RPBE gives Mg diffusion in bulk Al (remark: the same calculation in r2SCAN missed its lab check) an E$_m$(Mg_Al–V_Al) of 0.55 eV.